Computed values

Compound, Symmetry, System, Method, Remark, Result
GaB₂As₃, P3m1, -, PBE0, -, calculated largest gap near EF 1.613 eV; calculated electronic gap between occupied and empty levels 1.613 eV
BaTaS₃(10-10) surface, P6₃/mmc, 5.9 Å slab, DFT (PBE), doubtful: it includes the strain energy of another functional's geometry, surface formation energy 0.29 J m-2
MgHg₄Te₅, I-4m2, -, PET-MAD-S 1.6 (machine-learned potential), -, atomic volume 35.2 Å³/atom
CdZn₃O₄, P3m1, "neutral vacant Zn site (site 1 of 3), 32-atom host supercell, chemical potentials taken from the elemental phases", SevenNet-0+D3(BJ) (machine-learned potential), -, formation enthalpy 5.75 eV
HfZr₃Ti₂N₆, P-3m1, "neutral vacant Zr site (site 1 of 2), periodic cell with 48 atoms", DFT (PBEsol), -, electronic density of states near the Fermi level (within about 0.4 eV) 0.328 states/eV per atom
Cd5S4Se, R3m, "(11-20) surface, 6.2 Å film", r2SCAN meta-GGA, -, ionization energy 6.05 eV
CaWO4, I41/a, -, PBE0@PBE, -, calculated band gap 6.68 eV
Li2AgIn, F-43m, "neutral In-on-Ag antisite, 32-atom cell", r2SCAN meta-GGA, -, electronic density of states near the Fermi level (within about 0.4 eV) 0.308 states/eV per atom
CsScBr2Cl, Cmmm, "neutral Cs vacancy, under +2.25% of biaxial strain in the (110) plane, 30-atom cell", DFT (PBEsol), -, electronic density of states near the Fermi level (within about 0.4 eV) 0.532 states/eV per atom
Zr₄NbN₅, C2/m, -, PET-OMat-S (machine-learned potential), -, Voigt–Reuss–Hill shear modulus 121.9 GPa; VRH-averaged elastic modulus E 314.1 GPa; Hill-averaged Poisson ratio 0.288
WMo₂C₃, P-6m2, -, r2SCAN meta-GGA, -, formation energy per atom -0.22 eV atom⁻¹
Ruddlesden–Popper KLaTiO₄(100) surface, -, 7.6 Å slab, DFT-LDA, -, conduction band minimum below the vacuum level 2.01 eV
Cd₃ZnSeTe₃, R3m, "neutral Cd-on-Zn antisite defect, 32-atom host supercell, chemical potentials taken from the elemental phases", DFT (PBEsol), -, formation enthalpy 0.00 eV
CuPt-ordered InGaP₂, R3m, "neutral Li in an interstitial position, 28-atom host supercell, chemical potentials taken from the elemental phases", PET-OMAD-S (machine-learned potential), -, formation enthalpy -0.76 eV
Li4Cl3F, Pm-3m, -, r2SCAN meta-GGA, -, maximum phonon frequency at Γ (simulation cell) 337.5 cm-1
ZrSnSe₄, P2/m, "2D form, 1 layer thick", DFT-LDA, -, formation energy per atom -0.77 eV atom⁻¹
MgZn₃S₂Se₂, Fmm2, -, PET-OMat-S+D3(BJ) (machine-learned potential), -, atomic volume 21.7 Å³/atom
BiSbSe₂Te, P2/m, "2D form, 2L", PBE+D3(BJ), -, me* 0.10 m_e
InGaS₃, R3c, -, optB88-vdW, doubtful: the gap is so narrow that the bands may be inverted, harmonic average of the effective mass of holes over crystal directions 0.635 m_e
MgCd₂Zn₃O₆, P31m, -, r2SCAN+D3(BJ)-ATM, -, bulk modulus B0 130 GPa
Ca3CO, Pm-3m, -, MACE-MPA-0 (machine-learned potential), -, atomic volume 19.3 Å³/atom
Pd, Fm-3m, "(111) surface, 17.9 Å film", r2SCAN meta-GGA, -, electronic density of states near the Fermi level (within about 0.2 eV) 1.987 states/eV per atom
Sn₂GeSiO₈, P2/m, -, BLYP, -, harmonic average of the effective mass of holes over crystal directions 1.438 m_e
Cs2NaSbCl6, P4/mmm, -, HSE06@PBE, -, calculated band gap 1.74 eV
Au₃In, Pmmn, -, DFT (PBEsol), -, electronic density of states near the Fermi level (within about 0.2 eV) 0.305 states/eV per atom
TiPtSi2, Pmn21, -, DFT (PBE), -, a-axis lattice constant 3.566 Å; length of lattice vector b 5.517 Å; c 6.308 Å; mass density 8.007 g/cc; mean nearest-neighbor separation 2.528 Å; separation of the closest pair of atoms 2.510 Å
Pb2STe, P3m1, "(11-20) surface, 6.5 Å film", HSE06@PBE, -, calculated band gap 0.93 eV
SrAl₄, I4/mmm, "Cs substituting for Sr, substituted fraction x = 1/5", revPBE, -, electronic density of states near the Fermi level (within about 0.4 eV) 0.267 states/eV per atom
Cd₂ZnS₃, C2, -, Stillinger-Weber (force field), -, maximum phonon frequency at Γ (simulation cell) 444.1 cm-1
GeC₃, P-4m2, "neutral vacant C site (next to 2 C), in the carbon-rich limit, using a cell of 32 atoms", optB88-vdW, doubtful: it includes the strain energy of another functional's geometry, formation enthalpy -0.91 eV
Ti₃VSi₂C₂, P3m1, "neutral vacant C site (next to 6 Ti), 32-atom host supercell, chemical potentials taken from the elemental phases", r2SCAN meta-GGA, -, formation enthalpy 2.96 eV
AlV(11-20) surface, P-6m2, 4.1 Å slab, DFT (PBEsol), -, mean nearest-neighbor separation 2.484 Å; z_max − z_min of the slab's atomic positions 2.842 Å; separation of the closest pair of atoms 2.238 Å